DFT results

vdW-DF3-opt1 gives AgLaLi2I6 (space group No. 164) (remark: doubtful) a hole conductivity effective mass (directional harmonic mean) of 2.046 m₀. GGA-PBEsol predicts that HgMgBe2Se4 (space group No. 82) has a hole conductivity effective mass (directional harmonic mean) of 0.335 m₀, a Hill shear modulus of 27.89 GPa, an E_Hill of 72.84 GPa, a C11 of 93.00 GPa and a C12 of 52.06 GPa. BEEF-vdW gives Cu2TlCsCl4 (space group No. 23) a hole conductivity effective mass (directional harmonic mean) of 2.473 m₀. r²SCAN+D3(BJ)-ATM gives InCuMg2S4 (space group No. 121) (remark: doubtful) a hole conductivity effective mass (directional harmonic mean) of 0.809 m₀. GGA-PBEsol predicts that CdLi4N2 (space group No. 166) has a hole conductivity effective mass (directional harmonic mean) of 1.149 m₀, a Hill shear modulus of 43.20 GPa, an E_Hill of 106.5 GPa, a C11 of 120.5 GPa and a C12 of 24.59 GPa. HSE predicts that Sr2HFCl2 (space group No. 115) (remark: doubtful) has a hole conductivity effective mass (directional harmonic mean) of 2.362 m₀. r²SCAN+rVV10 predicts that Ta4SrBaO12 (space group No. 10) (remark: doubtful) has a hole conductivity effective mass (directional harmonic mean) of 1.738 m₀. r²SCAN predicts that Al3GaTe6 (space group P1) has a hole conductivity effective mass (directional harmonic mean) of 0.695 m₀, a Hill shear modulus of 16.76 GPa, an E_Hill of 41.29 GPa, a frequency of the highest optical mode at Γ in the computed cell of 349.4 cm^-1, a ΔE_mix vs. Imm2 Al2Te3 and Imm2 Ga2Te3 of 1.195 meV per atom and a polycrystalline Poisson's ratio ν (Hill average) of 0.232. GGA-PBEsol predicts that Rb6ICl5 (space group No. 189) (remark: doubtful) has a hole conductivity effective mass (directional harmonic mean) of 2.793 m₀. LDA predicts that Sn2HfS6 (space group No. 148) has a hole conductivity effective mass (directional harmonic mean) of 0.620 m₀. r²SCAN predicts that IrPSe (space group No. 198) has a hole conductivity effective mass (directional harmonic mean) of 0.482 m₀. r²SCAN+D4 predicts that ordered AlP0.6As0.4 (space group No. 160) has a hole conductivity effective mass (directional harmonic mean) of 0.380 m₀. TPSS predicts that TiBaN2 (space group No. 129) (remark: doubtful) has a hole conductivity effective mass (directional harmonic mean) of 0.767 m₀. r²SCAN predicts that PbGa2S2Se2 (space group Cccm) has a hole conductivity effective mass (directional harmonic mean) of 0.560 m₀. r²SCAN+rVV10 gives Bi2ZnF8 (space group No. 12) a hole conductivity effective mass (directional harmonic mean) of 1.412 m₀. GGA-PBEsol gives CdN6 (space group No. 5) (remark: doubtful) a hole conductivity effective mass (directional harmonic mean) of 2.752 m₀.